Calculated properties

HSE06-D3(BJ)//r²SCAN+rVV10 gives the reaction Ga* + 3 F* + 3 HCl(g) → Ga vacancy + GaCl3(g) + 3 HF(g) at a top Ga atom (originally bonded to 5 F) on amorphous GaF₃ (A = 1.39 nm² per surface cell) (remark: r2SCAN+rVV10 missed its lab check on which materials etch; one site of one small amorphous model) an overall reaction energy per removed atom of 1.43 eV.
HSE06-D3(BJ)//r²SCAN+rVV10 predicts that the reaction Hf* + 4 F* + 2 Al(CH3)3(g) → Hf vacancy + HfF2(CH3)2(g) + 2 AlF(CH3)2(g) at a top Hf atom (originally bonded to 6 F) on amorphous HfOF₂ (A = 1.39 nm² per surface cell) (remark: r2SCAN+rVV10 missed its lab check on which materials etch; one site of one small amorphous model) has an overall reaction energy per removed atom of 2.91 eV.
rev-vdW-DF2//r²SCAN+rVV10 gives the reaction Ru* + CO(g) → Ru(CO)(g) at the added Ru atom (originally bonded to 3 Ru) on (0001) surface of ruthenium with one adatom (A = 1.57 nm² per surface cell) (remark: not checked against measurements; its electronic state is in doubt) an overall reaction energy per removed atom of 2.65 eV.
r²SCAN+rVV10 predicts that the reaction Ga* + 3 F* + iPrOH(g) → Ga vacancy + GaF2(OiPr)(g) + HF(g) at a top Ga atom (originally bonded to 3 F and 2 O) on fluorinated β-Ga2O3(010), with 11.6 F per nm² (1.37 nm² cell) (remark: this method missed its lab check on which materials etch; the surface is metastable, as it has a lower form) has an overall reaction energy per removed atom of 5.09 eV.
ωB97M-V//r²SCAN+rVV10 gives the reaction Hf* + 4 CH3COOH(g) → Hf vacancy holding 4 H + Hf(CH3COO)4(g) at a top Hf atom (originally bonded to 5 O) on clean amorphous HfO₂ surface (A = 1.19 nm² per surface cell) (remark: r2SCAN+rVV10 missed its lab check on which materials etch; one patch of a glass that a learned potential made) an overall reaction energy per removed atom of -3.58 eV.
HSE06-D3(BJ)//r²SCAN+rVV10 gives the reaction Al* + 3 HCl(g) + PMe3(g) → Al vacancy holding 3 H + AlCl3(PMe3)(g) at a top Al atom (originally bonded to 3 O) on clean (0001)-oriented α-Al₂O₃ slab (A = 1.37 nm² per surface cell) (remark: not checked against measurements) an overall reaction energy per removed atom of -2.94 eV.
HSE06-D3(BJ)//r²SCAN+rVV10 gives the reaction In* + 3 F* + SiI4(g) → In vacancy + InF2I(g) + SiFI3(g) at a top In atom (originally bonded to 3 O and 3 F) on surface-fluorinated bixbyite In₂O₃(111) (F coverage: 3.4 atoms/nm²) (A = 1.78 nm² per surface cell) (remark: r2SCAN+rVV10 missed its lab check on which materials etch) an overall reaction energy per removed atom of 4.64 eV.
HSE06-D3(BJ)//r²SCAN+rVV10 gives the reaction Al* + 3 F* + 2 Hhfac(g) → AlF(hfac)2(g) + 2 HF(g) at the added Al atom (originally bonded to 5 F) on α-AlF₃(011̄2) carrying one AlF₃ adspecies (A = 1.92 nm² per surface cell) (remark: r2SCAN+rVV10 missed its lab check on which materials etch) an overall reaction energy per removed atom of 2.15 eV.
rev-vdW-DF2//r²SCAN+rVV10 predicts that the etch reaction Cu(s) + Htfac(g) → Cu(tfac)(g) + 0.5 H2(g) (tfac = trifluoroacetylacetonate) of bulk-phase Cu in Fm-3m (remark: only r2SCAN+rVV10 has a lab check's verdict) has an overall reaction energy per removed atom of 2.18 eV.
rev-vdW-DF2//r²SCAN+rVV10 predicts that the reaction Zn* + 2 F* + 2 Al(CH3)3(g) → Zn(CH3)2(g) + 2 AlF(CH3)2(g) at the added Zn atom (originally bonded to 5 F) on ZnF₂(110) with one added ZnF₂ unit (A = 1.65 nm² per surface cell) (remark: r2SCAN+rVV10 missed its lab check on which materials etch) has an overall reaction energy per removed atom of -0.73 eV.
RPBE//r²SCAN+rVV10 gives the reaction Hf* + 4 F* + 4 SiCl4(g) → Hf vacancy + HfCl4(g) + 4 SiFCl3(g) at a top Hf atom (originally bonded to 6 F) on amorphous HfF₄ (A = 1.39 nm² per surface cell) (remark: r2SCAN+rVV10 missed its lab check on which materials etch; one site of one small amorphous model) an overall reaction energy per removed atom of -0.24 eV.
ωB97M-V//r²SCAN+rVV10 gives the reaction Cu* + Cl* + CH3COOH(g) → Cu vacancy + Cu(CH3COO)(g) + HCl(g) at a top Cu atom (originally bonded to 3 Cl) on (110) CuCl surface (A = 1.60 nm² per surface cell) (remark: r2SCAN+rVV10 missed its lab check on which materials etch; the whole slab distorted, so it may not be the real surface) an overall reaction energy per removed atom of 3.77 eV.
ωB97M-V//r²SCAN+rVV10 gives the reaction Ti* + 4 F* + 3 SiCl4(g) → Ti vacancy + TiFCl3(g) + 3 SiFCl3(g) at a top Ti atom (originally bonded to 4 O and 2 F) on fluorinated anatase TiO2(101), with 10.3 F per nm² (1.16 nm² cell) (remark: r2SCAN+rVV10 missed its lab check on which materials etch) an overall reaction energy per removed atom of 2.77 eV.
RPBE//r²SCAN+rVV10 gives the etch reaction ScF3(s) + PMe3(g) → ScF3(PMe3)(g) of bulk solid phase of ScF₃ in Pm-3m (remark: only r2SCAN+rVV10 has a lab check's verdict) an overall reaction energy per removed atom of 1.41 eV.
RPBE//r²SCAN+rVV10 gives the reaction Hf* + 4 F* + 3 H(Me2amd)(g) → Hf vacancy + HfF(Me2amd)3(g) + 3 HF(g) (Me2amd = N,N'-dimethylacetamidinate) at a top Hf atom (originally bonded to 6 F) on (100) HfF₄ surface (A = 1.52 nm² per surface cell) (remark: r2SCAN+rVV10 missed its lab check on which materials etch) an overall reaction energy per removed atom of 3.19 eV.
r²SCAN+rVV10 predicts that the reaction Mg* + 2 F* + Hacac(g) → Mg vacancy + MgF(acac)(g) + HF(g) at a top Mg atom (originally bonded to 5 F) on (110) MgF₂ surface (A = 1.58 nm² per surface cell) (remark: this method missed its lab check on which materials etch) has an overall reaction energy per removed atom of 5.33 eV.
r²SCAN+rVV10 gives the reaction Mg* + 2 Cl* + PEt3(g) → Mg vacancy + MgCl2(PEt3)(g) at a top Mg atom (originally bonded to 5 Cl) on MgCl2(10-14) (1.56 nm² cell) (remark: not checked against measurements) an overall reaction energy per removed atom of 2.09 eV.
r²SCAN+rVV10 predicts that the reaction Zn* + 2 HCl(g) + THF(g) → Zn vacancy holding 2 H + ZnCl2(THF)(g) at a top Zn atom (originally bonded to 3 O) on clean wurtzite ZnO(101̄0) surface (A = 1.34 nm² per surface cell) (remark: not checked against measurements) has an overall reaction energy per removed atom of -1.97 eV.
rev-vdW-DF2//r²SCAN+rVV10 gives the reaction Rh* + HCOOH(g) → Rh(HCOO)(g) + 0.5 H2(g) at the added Rh atom (originally bonded to 3 Rh) on (111) surface of rhodium with one adatom (A = 1.55 nm² per surface cell) (remark: not checked against measurements; its electronic state is in doubt; r2SCAN+rVV10's magnetism here may be an artefact) an overall reaction energy per removed atom of 3.31 eV.
RPBE//r²SCAN+rVV10 predicts that the reaction Pb* + 2 F* + Hacac(g) → Pb vacancy + PbF(acac)(g) + HF(g) at a top Pb atom (originally bonded to 7 F) on β-PbF₂ (111) surface (A = 1.35 nm² per surface cell) (remark: r2SCAN+rVV10 missed its lab check on which materials etch; the vacancy's form may be peculiar to r2SCAN+rVV10) has an overall reaction energy per removed atom of 2.82 eV.
r²SCAN+rVV10 predicts that the reaction Zr* + 4 F* + Hacac(g) → Zr vacancy + ZrF3(acac)(g) + HF(g) at a top Zr atom (originally bonded to 6 F) on amorphous ZrF₄ (A = 1.39 nm² per surface cell) (remark: this method missed its lab check on which materials etch; one site of one small amorphous model) has an overall reaction energy per removed atom of 2.74 eV.
RPBE//r²SCAN+rVV10 predicts that the reaction Sr* + 2 F* + C2H6(g) → Sr vacancy + SrF(C2H5)(g) + HF(g) at a top Sr atom (originally bonded to 7 F) on (111) SrF₂ surface (A = 1.29 nm² per surface cell) (remark: r2SCAN+rVV10 missed its lab check on which materials etch) has an overall reaction energy per removed atom of 7.91 eV.
RPBE//r²SCAN+rVV10 predicts that the etch reaction NiCl2(s) + 2 Hdmae(g) → Ni(dmae)2(g) + 2 HCl(g) (dmae = 2-dimethylaminoethoxide) of bulk NiCl2 in R-3m (remark: only r2SCAN+rVV10 has a lab check's verdict; another spin state is close in energy) has an overall reaction energy per removed atom of 1.26 eV.
RPBE//r²SCAN+rVV10 predicts that the reaction Cu* + 2 Cl* + 2 NMe3(g) → Cu vacancy + CuCl2(NMe3)2(g) at a top Cu atom (originally bonded to 4 Cl) on (001) CuCl₂ surface (A = 1.67 nm² per surface cell) (remark: not checked against measurements; a lower magnetic state may exist; its electronic state is in doubt) has an overall reaction energy per removed atom of 0.22 eV.